{"compound": "hexagonal H3O3Y", "system": "(0001) face, 7.0-Å-thick slab", "method": "SCAN", "computed energy gap [eV]": 4.65}
{"compound": "La2Sn2Sr", "space_group": "P4/mbm, No. 127", "system": "(100) face, 13.5-Å-thick slab", "method": "HISS", "electronic density of states near the Fermi level (within about 0.2 eV) [states/eV per atom]": 0.428}
{"compound": "Cr2S4Zr", "system": "slab model of the (001) surface, slab thickness of about 11 Å, surface indexed in the ordered cell", "method": "DFT-r2SCAN", "magnetization M [Bohr magnetons per atom]": 1.01}
{"compound": "In2Pd5Sc", "space_group": "I4/mmm, No. 139", "system": "In_Sc⁰ defect, 32-atom simulation cell, with respect to the elemental phases", "method": "DFT-PBEsol", "defect formation energy [eV]": 1.53}
{"compound": "CoCuPdPt", "space_group": "P4mm, No. 99", "method": "DFT-PBEsol", "electronic density of states near the Fermi level (within about 0.4 eV) [states/eV per atom]": 0.877, "spin polarization near the Fermi level [%]": -47.46, "highest spin moment of any atom [μB]": 1.984}
{"compound": "K2PtTe2", "space_group": "C2/m, No. 12", "system": "Sb_Te defect, 1 out of 14", "method": "DFT-HSE06", "computed largest energy gap near the Fermi level [eV]": 0.849, "computed HOMO-LUMO energy gap ΔEHL [eV]": 0.849, "total spin moment per cell [μB]": 1, "highest spin moment of any atom [μB]": 0.388}
{"compound": "AuRbS2", "space_group": "P4/mbm, No. 127", "system": "(100) face, 15.3-Å-thick slab", "method": "DFT-PBEsol", "E_vac − E_VBM [eV]": 5.32}
{"compound": "ScTa4Fe5", "space_group": "P4/mmm", "method": "DFT-PBEsol", "remark": "without LO-TO splitting", "highest phonon wavenumber at q = 0 (without LO–TO splitting) [cm^-1]": 282}
{"compound": "NbAu4", "system": "(0001) film, about 12 Å thick ({111} on the underlying cubic axes), with Ni for the outermost Au", "method": "MGGAC", "remark": "doubtful", "work function φ [eV]": 4.00}
{"compound": "Ge3SSeTe", "space_group": "Cm, No. 8", "system": "(010) face, 7.9-Å-thick slab", "method": "DFT-HSE06", "computed direct gap Eg,dir [eV]": 1.310}
{"compound": "Mg2ZnZr2", "space_group": "I4/mmm, No. 139", "method": "PET-OMat-S (machine-learned potential)", "cell volume per atom [Å3/atom]": 20.9}
{"compound": "Ga2Si2Sr", "space_group": "P-3m1, No. 164", "system": "(11-20) face, 8.4-Å-thick slab", "method": "DFT-HSE06", "remark": "doubtful: it includes the strain energy of another functional's geometry", "surface formation energy [J/m^2]": 0.67}
{"compound": "Sn2GeSi11", "space_group": "Cm", "system": "neutral Si vacancy (site 11 of 11), 42-atom cell", "method": "DFT-r2SCAN", "remark": "doubtful: the moment doesn't fit the electron count, so bands are partly filled on this k-mesh", "total spin moment per cell [μB]": 1.295, "highest spin moment of any atom [μB]": 0.106}
{"compound": "K2NiF4-type Ca2SiO4", "space_group": "I4/mmm", "system": "Sr substituting for Ca, 1 in 10", "method": "DFT-HSE06", "computed largest energy gap near the Fermi level [eV]": 6.114, "computed HOMO-LUMO energy gap ΔEHL [eV]": 6.114}
{"compound": "GaH6Na3", "space_group": "Fm-3m, No. 225", "method": "PBEsol+D3(BJ)", "enthalpy of formation [eV per atom]": -0.07}
{"compound": "CdSeTe2Zn2", "space_group": "C222, No. 21", "system": "Se_Te⁰ defect, cell size N_atoms = 24", "method": "DFT-HSE06", "computed largest energy gap near the Fermi level [eV]": 0.708, "computed HOMO-LUMO energy gap ΔEHL [eV]": 0.708}
{"compound": "CGe7", "space_group": "R3m, No. 160", "system": "V_Ge⁰ defect (site 1 of 3), (111)-oriented, in-plane biaxial strain of -1.6%, supercell size 32 atoms", "method": "DFT (LDA)", "electronic density of states near the Fermi level (within about 0.4 eV) [states/eV per atom]": 0.274}
{"compound": "Mg3S2Se", "space_group": "Immm, No. 71", "system": "(100) face, 9.3-Å-thick slab", "method": "DFT-PBEsol", "surface formation energy [J/m^2]": 0.98}
{"compound": "Co2FeGa", "space_group": "Fm-3m, No. 225", "system": "Zr_Ga defect, 1 out of 8", "method": "DFT-PBEsol", "substitution energy E_sub [eV]": 0.95}
{"compound": "NbSe2ICl", "space_group": "P-1", "system": "neutral Cl vacancy, 30-atom cell, from the pure elements", "method": "rVV10", "defect formation energy [eV]": 2.90}
{"compound": "Ag2In2S5Zn", "space_group": "Cm, No. 8", "system": "(010) face, 7.9-Å-thick slab", "method": "PBEsol+D3", "E_vac − E_VBM [eV]": 5.58}
{"compound": "Mo2RuTe4", "space_group": "P1", "system": "neutral Te vacancy (site 3 of 8), 28-atom cell", "method": "DFT-r2SCAN", "average nearest-neighbor outward relaxation at the defect site [angstrom]": -0.032, "greatest distance moved by any host atom [angstrom]": 0.113}
{"compound": "CdHg4MgS6", "space_group": "Cm, No. 8", "method": "DFT-r2SCAN", "enthalpy of formation [eV per atom]": -0.53}
{"compound": "Ga4La3", "space_group": "Immm, No. 71", "method": "DFT-PBEsol", "cell volume per atom [Å3/atom]": 25.2}